Formula & System & Functional & Remark & Result \\
\hline
the reaction Al(CH3CH(CH2)CH3)2(CH2CHCH2)* → Al(CH3CH(CH2)CH3)2* + CH2CHCH2* on Al-terminated NiAl(100) & - & r²SCAN+rVV10//rev-vdW-DF2 & the same calculation in rev-vdW-DF2 missed its lab check & E$_{a}$ from the adsorbed reactant 0.34 eV; apparent activation barrier, referenced to the gas-phase reactant -2.91 eV \\
cyclo[C(CHCHO)CHCHCHCH]* → cyclo[C(CHCO)CHCHCHCH]* + H* on Rh(100) & - & RPBE//rev-vdW-DF2 & - & E$_{a}$ from the adsorbed reactant 0.60 eV; apparent activation barrier, referenced to the gas-phase reactant -2.04 eV \\
the reaction Hf(N(CH3)2)3(NH2)(Cp)* → Hf(N(CH3)2)2(NH2)(Cp)* + N(CH3)2* on Hf/N-terminated HfN(100) & - & r²SCAN+rVV10//rev-vdW-DF2 & the same calculation in rev-vdW-DF2 missed its lab check & E$_{a}$ from the adsorbed reactant 0.54 eV \\
reaction Ir(cod)(Cp)* → Ir(cyclo[CCHCHCHCH])(cod)* + H* on Ir(111) precovered with 5.6 CO per nm² & 1.61 nm² cell, cod: 1,5-cyclooctadiene & r²SCAN+rVV10//rev-vdW-DF2 & the same calculation in rev-vdW-DF2 missed its lab check on clean surfaces' barriers; the barrier may be too low, as DFT didn't follow the whole path; the top lies below the separated reactants or products & E$_{a}$ from the adsorbed reactant -0.08 eV; E$_{TS}$(covered) − E$_{TS}$(clean), both relative to the gas phase 0.01 eV \\
reaction Si$_{2}$H$_{6}$* → SiH$_{3}$SiH$_{2}$* + H* on Si-terminated tetragonal MoSi$_{2}$(112) precovered with 1.8 C$_{6}$H$_{6}$ per nm² & lateral cell area: 1.65 nm² & r²SCAN+rVV10//rev-vdW-DF2 & the same calculation in rev-vdW-DF2 missed its lab check on clean surfaces' barriers; DFT didn't follow the whole path & E$_{a}$ from the adsorbed reactant 0.40 eV; apparent activation barrier, referenced to the gas-phase reactant -0.08 eV \\
surface reaction WOCl$_{4}$_ad → WCl$_{4}$_ad + O_ad on Si-terminated WSi$_{2}$(112) (tetragonal phase) in the presence of 7.2 coadsorbed H per nm² & lateral cell area: 1.24 nm² & RPBE//rev-vdW-DF2 & the layer rearranges into a higher form than its reference, and a lower one may exist; DFT didn't follow the whole path; the reactant is unbound in this method, so this means little & E$_{a}$ from the adsorbed reactant 1.21 eV \\
the reaction CH3CH(CH3)OH* → CH3CH(CH2)OH* + H* on Mo(110) precovered with 3.6 PF3 per nm² & 1.12 nm² cell & RPBE//rev-vdW-DF2 & - & E$_{a}$ from the adsorbed reactant 0.95 eV; E$_{TS}$(covered) − E$_{TS}$(clean), both relative to the gas phase -0.10 eV \\
reaction Al(CH3CH(CH2)CH3)Cl2* → Al(CH3CH(CH2)CH3)Cl* + Cl* on Al-terminated D023-ZrAl3(110) & - & r²SCAN+rVV10//rev-vdW-DF2 & the same calculation in rev-vdW-DF2 missed its lab check & E$_{a}$ from the adsorbed reactant 0.15 eV; apparent activation barrier, referenced to the gas-phase reactant -2.03 eV \\
the reaction Ni(CH2CHCH2)(Cp)* → Ni(cyclo[CCHCHCHCH])(CH2CHCH2)* + H* on Ni/Si-terminated NiSi(010) (axes b < a < c) & - & rev-vdW-DF2 & this method missed its lab check; the barrier may be far too high, as the path may not begin at the reactant's lowest pose & E$_{a}$ from the adsorbed reactant 1.25 eV; apparent activation barrier, referenced to the gas-phase reactant -1.42 eV \\
the reaction CHC(C)N* → CHCC* + N* on Co/Si-terminated CoSi2(110) & - & optB88-vdW//rev-vdW-DF2 & the same calculation in rev-vdW-DF2 missed its lab check & E$_{a}$ from the adsorbed reactant 1.29 eV \\
surface reaction CH$_{3}$NH(a) → CH$_{2}$NH(a) + H(a) on the Si termination of HfSi(210) (unit cell axes b < c < a) & - & optB88-vdW//rev-vdW-DF2 & the same calculation in rev-vdW-DF2 missed its lab check & E$_{a}$ from the adsorbed reactant 0.91 eV \\
the reaction Ru(cod)(CO)3* → Ru(CO)3* + cod* on Ru(0001) precovered with 7.5 O per nm² & 1.59 nm² cell, cod: 1,5-cyclooctadiene & RPBE//rev-vdW-DF2 & a ligand is bound by another atom than usual; the barrier may be far too high, as the path may not begin at the reactant's lowest pose; only an estimate, as no saddle converged & E$_{a}$ from the adsorbed reactant 0.95 eV \\
the reaction Al(CH3)ClI* → Al(CH3)I* + Cl* on Al/Cu-terminated θ-CuAl2(101) & - & RPBE//rev-vdW-DF2 & - & E$_{a}$ from the adsorbed reactant 0.05 eV; apparent activation barrier, referenced to the gas-phase reactant -0.65 eV \\
the reaction SiH3Cl* → SiH2Cl* + H* on Si-terminated TaSi2(10-12) precovered with 15.7 F per nm² & 1.53 nm² cell & r²SCAN+rVV10//rev-vdW-DF2 & the same calculation in rev-vdW-DF2 missed its lab check on clean surfaces' barriers; the surface itself rearranges; the layer rearranges into a lower form than its reference; an adsorbed state may be short-lived; it may split as it lands; the layer has a lower arrangement that the search missed; counts from the reactant's rearranged layer; the top may be too high, as its layer is in a higher form than the reactant's; the search may have missed a lower arrangement of the layer; may include a further rebuilding of the surface; the saddle is mainly another motion than the bond's breaking & E$_{a}$ from the adsorbed reactant 0.99 eV \\
CH$_{3}$C(CH)NH$_{2}$(a) → CH$_{3}$C(C)NH$_{2}$(a) + H(a) on the Pt(111) facet & - & RPBE//rev-vdW-DF2 & - & E$_{a}$ from the adsorbed reactant 0.35 eV \\
reaction Al(CH3CH(CH2)CH3)(iPr-amd)* → Al(CH3CH(CH2)CH3)* + iPr-amd* on Al-terminated Ni2Al3(10-11) & iPr-amd: N,N'-diisopropylacetamidinate & optB88-vdW//rev-vdW-DF2 & the same calculation in rev-vdW-DF2 missed its lab check & E$_{a}$ from the adsorbed reactant 1.11 eV \\
reaction Ti(CH3CH(CH3)O)* → Ti(CH3C(CH3)O)* + H* on Si/Ti-terminated C54-TiSi2(131) (axes a < b < c) & - & RPBE//rev-vdW-DF2 & - & E$_{a}$ from the adsorbed reactant 1.22 eV \\
the reaction SiH3SiH2* → SiH3* + SiH2* on Si-terminated Mo3Si(110) precovered with 5.9 O per nm² & 1.35 nm² cell & rev-vdW-DF2 & this method missed its lab check on clean surfaces' barriers; the layer rearranges into a higher form than its reference, and a lower one may exist; an adsorbate has partly split & E$_{a}$ from the adsorbed reactant 0.39 eV \\
CHNH* dissociation to CNH* + H* on the RuAl(110) surface exposing both Al and Ru & - & rev-vdW-DF2 & this method missed its lab check & E$_{a}$ from the adsorbed reactant 0.77 eV \\
decomposition CHCC* → CH* + C2* on CuAl(001) in its η2 phase (Al/Cu-terminated, axes b < c < a) & - & rev-vdW-DF2 & this method missed its lab check; the surface itself rearranges; a much lower path may exist & E$_{a}$ from the adsorbed reactant 1.93 eV \\